- monoclinic HfO2 [P21/c, monoclinic], Sn–Cu complex (Sn(Hf)–Cu(i)), charge +2, spin 1/2, about C1 symmetry, nucleus: Cu with 4 O at 1.90 to 1.93 Å, 1 Sn at 2.53 Å and 1 Hf at 2.56 Å, part of the defect and with the most spin: r²SCAN on HSE06 geometries (remark: transition-metal guests' couplings missed their lab check; the orbital term is left out, and may be large) ⁶³Cu anisotropic hyperfine constant b (A∥ = a + 2b) -228 MHz